First-principles data

r²SCAN predicts that amorphous Si0.67Al0.23Zr0.1O1.257N0.419 (remark: a learned potential made the glass) has a static dielectric constant of 7.211.